Computed values

[BEEF-vdW] hexagonal Hf6VSb2 in P-62m, external pressure of 3 GPa: density of states N(E) averaged over approximately EF ± 0.2 eV = 0.778 states/eV per atom